First-principles data

We ran rev-vdW-DF2 on H2 on Ru(0001) with preadsorbed ethylbenzene (1.9 molecules/nm²) (1.59 nm² cell, PhEt: ethylbenzene) (remark: an adsorbed state may be short-lived) and found that its Bader charge on the adsorbate (net) is -0.08 e, its adsorbate-induced work function change is -0.02 eV and its top harmonic vibrational frequency of the adsorbed species is 2235 cm^-1.
We ran rev-vdW-DF2 on r²SCAN+rVV10 geometries on isolated Al atom on substrate-free single-layer h-BN with a 21.8° misorientation tilt boundary of pentagons and heptagons having homonuclear N-N bonds (remark: the same calculation in r2SCAN+rVV10 missed its lab check) and found that its E_bind at the most favourable binding site, free-atom reference, positive when bound is 2.26 eV and its energy relative to an adatom on the pristine sheet at its deepest site is -1.95 eV.
We ran transition-state theory on rev-vdW-DF2//r²SCAN+rVV10 on MoCl5 adsorbed on a full inhibitor layer of (3-aminopropyl)triethoxysilane (bound by APTES + H* → SiC7H18NO2* + C2H6O; 1.4 per nm²) on a-SiO2 with an OH site density of 4.1 sites/nm² (1.45 nm² supercell) (remark: not checked against measurements; one patch of a glass that a learned potential made; the slab has a lower form; with estimated vibrations) and found that its activation energy of non-dissociative desorption at 400 °C (Arrhenius) is 0.47 eV, its log10 of the molecular desorption rate constant in s⁻¹ at 250 °C is 12.0 and its log10 of the molecular desorption rate constant in s⁻¹ at 400 °C is 13.0.
When gaseous Mo(PhEt)2⁺ (doublet, cation of: bis(ethylbenzene)molybdenum) is calculated with ωB97X-D3(BJ), the zero-point vibrational energy is 8.737 eV.
When interstitial H in amorphous In-Ga-Zn oxide (In:Ga:Zn = 4:1:1) (charge -1, with H bonded to Ga at 1.64 Å, In at 1.98 Å, and 2.52 Å from the nearest O) is calculated with DFT-r2SCAN (remark: a learned potential made the glass; this method's wavenumbers just missed their lab check), the wavenumber of the stiffest harmonic H mode is 1720 cm^-1 and the H Bader charge is -0.48 e.
We ran DFT-HSE06 on F on O's site in amorphous In-Zn oxide (In:Zn = 5:1) (at an O site originally bonded to In at 2.06 Å, In at 2.13 Å, In at 2.24 Å) (remark: a learned potential made the glass; not checked against measurements; one site in one model) and found that its (+1/−1) thermodynamic transition level below the conduction band edge is -1.64 eV.
We ran rev-vdW-DF2//r²SCAN+rVV10 on the reaction [C5H7O2]* + MoCl5 → Cl* + [C5H7O2]MoCl4* at a full inhibitor layer of acetylacetone (enol) (bound by Hacac + OH* → C5H7O2* + H2O; 3.3 per nm²), less one molecule per cell, on a-HfO2 with an OH site density of 6.7 sites/nm² (1.19 nm² supercell) (remark: not checked against measurements; one patch of a glass that a learned potential made) and found that its energy change of reaction from isolated reactants to adsorbed products is -0.12 eV.
We ran ωB97M-V//ωB97X-D3(BJ) on the gas-phase ion-pair formation e⁻ + HfCl3(StBu) → HfCl2(StBu)⁺ (rearranged) + Cl⁻ + e⁻ (remark: not checked against measurements) and found that its thermochemical threshold at 0 K is 8.09 eV.
When interstitial O in InGaZnO4 [P2/m] (Ga and Zn ordered in rows, charge 0, C1 but nearly Cs symmetry, local vibrational mode: the only one, mainly a stretch of O-O) is calculated with PBEsol at r²SCAN's lattice (remark: its lab check passed, but had no case like this), the harm. freq. is 976 cm^-1.
When SiH3 on Si-terminated t-MoSi2(112) (surface cell area 1.24 nm²) is calculated with r²SCAN+rVV10//rev-vdW-DF2 (remark: not checked against measurements), the E_form per adsorbate (mean, 0.8 nm⁻², reference states SiH4(g), H2(g)) is -0.85 eV, the E_form per adsorbate (mean, 2.4 nm⁻², reference states SiH4(g), H2(g)) is -0.77 eV, the E_form per adsorbate (mean, 3.2 nm⁻², reference states SiH4(g), H2(g)) is -0.74 eV, the E_form per adsorbate (mean, 4.8 nm⁻², reference states SiH4(g), H2(g)) is -0.70 eV, the E_form per adsorbate (mean, 5.6 nm⁻², reference states SiH4(g), H2(g)) is -0.62 eV and the E_form per adsorbate (mean, 6.5 nm⁻², reference states SiH4(g), H2(g)) is -0.55 eV.
We ran DFT-r2SCAN on Ir substituting for Al at the metastable form of the coincidence interface of IrAl(110) with O-terminated α-quartz SiO2(0001) (substituting on the most open Al site, one antisite atom per 1.27 nm², matched at 10:6 surface cells, rotated by 0°, SiO2 strained by 1.4% and -0.6%) (remark: not checked against measurements; an idealized interface, with no sites tried inside the SiO2; the partner has distorted; the clean interface may be only metastable; the host has moments that may be an artifact) and found that its E_seg relative to a substitutional site in bulk IrAl (negative if bound) is -1.23 eV.
We ran r²SCAN-D4//ωB97X-D3(BJ) on the gas-phase EI fragmentation pathway TeOBr + e⁻ → TeBr + O⁺ + 2e⁻ (remark: not checked against measurements) and found that its thermochemical threshold at 0 K is 17.48 eV.
We ran TASK on r²SCAN+rVV10 geometries on a shorted metal-ferroelectric-metal structure of Pca2_1 HfO2(001) with Zr-terminated ZrN(111) as top and bottom electrodes (NaCl-type ZrN strained onto a film of 8 cation planes, sharp-interface monodomain model, polarization relative to the cubic CaF₂-type structure) (remark: the same calculation in r2SCAN+rVV10 missed its lab check; the electrode is strained by up to 6.9%; includes any change in the interface's bonding) and found that its Φn(P away from electrode) − Φn(P toward electrode) is 0.68 eV.
When Hf0.5Zr0.5O2 (polar orthorhombic Pca2₁) doped with Lu on 6.25% of the cation sublattice and charge-balanced by vacancies on 1.56% of O sites (fully relaxed, one Hf15Zr15Lu2O63 special quasirandom structure (SQS), single-domain, x_1 along the long axis and x_3 along P, with P referenced to fluorite) is calculated with DFT-r2SCAN (remark: not checked against measurements), the C11 is 359 GPa, the C22 is 388 GPa, the C33 is 388 GPa, the C23 is 129 GPa, the C13 is 109 GPa and the C12 is 142 GPa.
When the gas-phase EI fragmentation pathway TaOCl2 + e⁻ → TaOCl + Cl⁺ + 2e⁻ is calculated with CCSD(T)//ωB97X-D3(BJ) (remark: not checked against measurements; a ground state's spin is unsure; lacks the spin-orbit correction), the thermochemical threshold at 0 K is 18.21 eV.
When a carbon interstitial defect adjacent to antimony on a lattice site in silicon (charge +2, spin 1/2, about Cs symmetry, nucleus: C with 3 Si at 1.77 to 1.85 Å, part of the defect and with the most spin) is calculated with r²SCAN on HSE06 geometries, the Voronoi spin population of the atom is 0.474 electrons.
We ran HSE06 on r²SCAN geometries on SiGe (F-43m) with Sb on 1.56% of the Si sites (3.7×10²⁰ cm⁻³) (ordered alloy, periodic array of neutral dopants, at the undoped r2SCAN lattice, no spin-orbit coupling) (remark: not checked against measurements) and found that its rms electron–impurity matrix element times supercell volume at momentum transfer 0.57 Å⁻¹, 0.04 eV from the band edge is 3 eV Å³.
When Sb substituting for one Si atom in the outermost atomic layer of Si-terminated NbSi2(10-12) is calculated with rev-vdW-DF2 (remark: this method missed its lab check on pure metals), the substitution energy E_sub with SbH3 gas minus 3/2 H2 as the Sb reservoir and solid Si as the Si reservoir is -2.08 eV and the solute segregation energy (zero at the corresponding site 4.1 Å deep, negative where this site is more stable) is -1.96 eV.
We ran r²SCAN on r²SCAN+rVV10 geometries on Hf in place of Ga at the 180° domain wall on (10-10) in wurtzite GaN (the zigzag inversion boundary IDB*, charge +1, one defect per 99 Å² of wall, wall moving held flat) (remark: not checked against measurements; uncorrected for its images' field, which can attract the wall) and found that its energy barrier for the domain wall to step through the defect in the easier direction is 2.998 eV, its activation energy for the domain wall to step through the defect (harder direction) is 3.038 eV, its maximum cumulative energy rise as the domain wall passes the defect, easier direction is 3.499 eV and its highest overall energy barrier for domain-wall motion past the defect in the harder direction is 3.540 eV.
We ran ωB97M-V//ωB97X-D3(BJ) on the reaction B(SiH3)3(g) + e⁻ → B(SiH3)2⁺(g) + SiH3⁻(g) + e⁻ (remark: not checked against measurements) and found that its thermochemical threshold at 0 K is 9.25 eV.
We ran HSE06 ΔSCF on r²SCAN+rVV10 geometries on a surface O atom (bonded to 2 H and 2 Al; donating an H bond to I, donating 2 H bonds to O; level with the adsorbate-free surface's top heavy atom) beside reacted HI (split into I (with no bond to the surface) and H (on O)) on hydroxylated alpha-phase Al2O3 (0001) with 15.3 × 10¹⁴ bridging OH groups per cm² (surface coverage 0.73 nm⁻²) (remark: its lab check passed, but had no case like this; other products may be lower) and found that its O 1s core-electron binding energy (CEBE) from the adsorbate-free substrate's vacuum level on a scale anchored to one measured line is 537.46 eV and its ΔEB(O 1s) relative to the substrate line is 3.31 eV.
We ran B2GP-PLYP-D3(BJ)//ωB97X-D3(BJ) on gaseous SeBr⁺ (triplet, cation of: selenium monobromide) (remark: the singlet is spin-contaminated, so the true gap is probably about twice this) and found that its singlet–triplet electronic energy gap (ES − ET) is 0.32 eV.
We ran r²SCAN-D4//ωB97X-D3(BJ) on Cl⁻ formation from gaseous TiCl4(NH3) by electron-induced ion-pair dissociation, leaving TiCl3(NH3)⁺ (remark: not checked against measurements) and found that its thermochemical threshold at 0 K is 7.07 eV.
We ran ωB97M-V//ωB97X-D3(BJ) on gaseous IrO2⁻ (anion of: iridium dioxide) and found that its multiplicity of the electronic ground state is 1.